DFT results

- near-interface C_O plus H in an a-HfO₂/a-In₃GaZn₂O₈ stack, 0.5 Å deep in a-In₃GaZn₂O₈, measured from interface 1: HISS (remark: one site in one model; a metastable level in HSE06; the glass itself may hold the carrier; the passivant doesn't stay bonded at the defect; includes a wider rearrangement of the stack; the same calculation in HSE06 missed its lab check) transition level above valence band of amorphous In3GaZn2O8 (+5/+4) 3.19 eV